Compound; System; Functional; Remark; Result
SiBr4 on Ir(111) with one fcc-hollow O per four surface Ir atoms in a (2×2) arrangement; coverage 0.98 per nm², intact; r2SCAN+rVV10; at best metastable, as a reacted form is lower in r2SCAN+rVV10; "adsorbate charge state from Bader charge analysis (net charge, electron gain negative) 0.62 e; change in surface work function due to the adsorbate -0.22 eV"
W(C2H5)Cl4 on W(110); -; rev-vdW-DF2; some starts fell apart, so it may be short-lived; "sum of net atomic Bader charges over the adsorbate -1.34 e; work function change upon adsorption at one adsorbate per 1.14 nm² -0.11 eV; highest harmonic wavenumber of the adsorbate 2998 cm-1"
Hf(NMe2)4 adsorbed on bare rutile SnO2(110); coverage 0.78 per nm², intact; r2SCAN+rVV10; the gap nearly closes, so it's sensitive to the cell and method; "adsorbate charge state from Bader charge analysis (net charge, electron gain negative) 1.00 e; vacuum level shift ΔE_vac due to adsorption -2.64 eV; magnitude of the net Hirshfeld spin moment on the adsorbate 1.01 Bohr magnetons"
Rh(CH2CHCCH2) on Rh(111); -; rev-vdW-DF2; -; "sum of net atomic Bader charges over the adsorbate -0.22 e; work function change upon adsorption at one adsorbate per 1.01 nm² -0.85 eV; highest harmonic wavenumber of the adsorbate 3034 cm-1"
H2O adsorbed on TiN(111) with O occupying all sites of the next N layer; coverage 1.08 per nm², intact; r2SCAN+rVV10; an idealized termination; "adsorbate charge state from Bader charge analysis (net charge, electron gain negative) 0.08 e; change in surface work function due to the adsorbate -0.92 eV"
Mo(cyclo-CCHCHCHCH)(CH2CHCH2)(CO)2 adsorbed on the Mo(111) surface; -; rev-vdW-DF2; some starts fell apart, so it may be short-lived; "sum of net atomic Bader charges over the adsorbate -3.00 e; work function change upon adsorption at one adsorbate per 1.55 nm² -0.28 eV; highest harmonic wavenumber of the adsorbate 3136 cm-1"
H2O(ads) on clean Cu(110); coverage 0.93 per nm², intact; r2SCAN+rVV10; -; "adsorbate charge state from Bader charge analysis (net charge, electron gain negative) 0.00 e; change in surface work function due to the adsorbate -0.21 eV"
CH3NCC(CH2)O on Ni-terminated δ-Ni2Si(100), axes b < a < c; -; rev-vdW-DF2; -; "sum of net atomic Bader charges over the adsorbate -1.60 e; work function change upon adsorption at one adsorbate per 1.05 nm² -0.62 eV; highest harmonic wavenumber of the adsorbate 3144 cm-1"
propene adsorbed on α-cristobalite SiO2(101) with 4.9 single silanols per nm²; coverage 0.61 per nm², intact; r2SCAN+rVV10; -; "adsorbate charge state from Bader charge analysis (net charge, electron gain negative) 0.05 e; vacuum level shift ΔE_vac due to adsorption -0.14 eV"
Ta(CO)4 adsorbed on the (10-12) facet of TaSi2 with Si as the terminating layer; -; rev-vdW-DF2; the surface itself rearranges; "sum of net atomic Bader charges over the adsorbate -1.41 e; work function change upon adsorption at one adsorbate per 1.53 nm² 0.13 eV; highest harmonic wavenumber of the adsorbate 1988 cm-1"
Al/Ni-terminated NiAl(110) with adsorbed CH2NCH2CH2N; -; rev-vdW-DF2; -; "sum of net atomic Bader charges over the adsorbate -2.54 e; work function change upon adsorption at one adsorbate per 0.94 nm² -0.67 eV; highest harmonic wavenumber of the adsorbate 2952 cm-1"
CH3CH(CH3)NH adsorbed on the (111) facet of NiSi2 with Si as the terminating layer; -; rev-vdW-DF2; -; "sum of net atomic Bader charges over the adsorbate -0.72 e; work function change upon adsorption at one adsorbate per 1.15 nm² -0.41 eV; highest harmonic wavenumber of the adsorbate 3429 cm-1"
SiCl4 adsorbed on bare Ru(10-10); coverage 1.09 per nm², intact; r2SCAN+rVV10; at best metastable, as a reacted form is lower in r2SCAN+rVV10; "adsorbate charge state from Bader charge analysis (net charge, electron gain negative) -0.69 e; change in surface work function due to the adsorbate 0.07 eV"
CH4 on Si(100)-(2×1) where every dimer carries one NH2 on one atom and one H on the other, the NH2 always on the same side of the row; coverage 0.85 per nm², intact; r2SCAN+rVV10; -; "adsorbate charge state from Bader charge analysis (net charge, electron gain negative) -0.01 e; vacuum level shift ΔE_vac due to adsorption -0.03 eV"
MeOH adsorbed on hydroxylated monoclinic HfO2(-111), with 2.3 terminal OH, 2.3 bridging OH and 2.3 H2O per nm²; coverage 0.76 per nm², intact; r2SCAN+rVV10; -; "adsorbate charge state from Bader charge analysis (net charge, electron gain negative) 0.03 e; vacuum level shift ΔE_vac due to adsorption -0.42 eV"
CH3CHC adsorbed on the (110) facet of Al3Ti with Al as the terminating layer; -; rev-vdW-DF2; -; "sum of net atomic Bader charges over the adsorbate -1.70 e; work function change upon adsorption at one adsorbate per 1.4 nm² -0.23 eV; highest harmonic wavenumber of the adsorbate 2996 cm-1"
adsorbed O2 on 4H-SiC(0001):OH with every surface Si site bearing one OH; coverage 1.02 per nm², intact; r2SCAN+rVV10; an idealized termination; "adsorbate charge state from Bader charge analysis (net charge, electron gain negative) 0.00 e; vacuum level shift ΔE_vac due to adsorption -0.01 eV; magnitude of the net Hirshfeld spin moment on the adsorbate 1.98 Bohr magnetons"
NF3 adsorbed on bare C54-TiSi2(001); coverage 0.64 per nm², intact; r2SCAN+rVV10; "the thin slab distorts; the surface is metastable, as it has a lower form; at best metastable, as a reacted form is lower in r2SCAN+rVV10"; "adsorbate charge state from Bader charge analysis (net charge, electron gain negative) -0.13 e; change in surface work function due to the adsorbate -0.08 eV"
CoCl on Co(0001); -; rev-vdW-DF2; -; "sum of net atomic Bader charges over the adsorbate -0.12 e; work function change upon adsorption at one adsorbate per 0.85 nm² 0.82 eV; highest harmonic wavenumber of the adsorbate 437 cm-1"
Pt(MeCp)Me3 adsorbed on Ge(100)-(2×1), with one H on each dimer atom; coverage 0.78 per nm², intact; r2SCAN+rVV10; -; "adsorbate charge state from Bader charge analysis (net charge, electron gain negative) -0.02 e; vacuum level shift ΔE_vac due to adsorption -0.21 eV"
CH2CHC adsorbed on Si-terminated HfSi(210) (axes b < c < a); -; rev-vdW-DF2; -; "sum of net atomic Bader charges over the adsorbate -1.59 e; work function change upon adsorption at one adsorbate per 1.07 nm² -0.02 eV; highest harmonic wavenumber of the adsorbate 3121 cm-1"
CH2NCH adsorbed on tetragonal MoSi2(110) with mixed Mo/Si termination; -; rev-vdW-DF2; -; "sum of net atomic Bader charges over the adsorbate -1.84 e; work function change upon adsorption at one adsorbate per 1.25 nm² -0.14 eV; highest harmonic wavenumber of the adsorbate 3067 cm-1"
cyclo[C(CH2CH3)(SiH2)CHCHCHCH] adsorbed on Ru/Si-terminated CsCl-type RuSi(110); -; rev-vdW-DF2; -; "sum of net atomic Bader charges over the adsorbate -0.13 e; work function change upon adsorption at one adsorbate per 0.97 nm² -0.99 eV; highest harmonic wavenumber of the adsorbate 3098 cm-1"
O2 on NH2/NH-covered amorphous Si3N4 (4.3 and 4.3 per nm², respectively); coverage 0.86 per nm², intact; r2SCAN+rVV10; "one small patch, and a learned potential made the glass; the surface is metastable, as it has a lower form; at best metastable, as a reacted form is lower in r2SCAN+rVV10"; "adsorbate charge state from Bader charge analysis (net charge, electron gain negative) -0.03 e; vacuum level shift ΔE_vac due to adsorption 0.03 eV; magnitude of the net Hirshfeld spin moment on the adsorbate 1.96 Bohr magnetons"